First-principles data

1. zirconium disilicide (ZrSi2) [Cmcm, #63], Bi diffusing by the vacancy mechanism, on Si's site, paired with a vacancy of Si, axes c < a < b: RPBE on r²SCAN geometries (remark: not checked against measurements; activation energies built on it missed their lab check) migration barrier E_m (∥ [100]) 0.97 eV, upper bound on E_m for in-plane migration in (010) 0.99 eV, upper bound on the migration barrier for three-dimensional diffusion 2.61 eV, E_saddle,max (solute hops) − E_min (solute–vacancy pair) 0.34 eV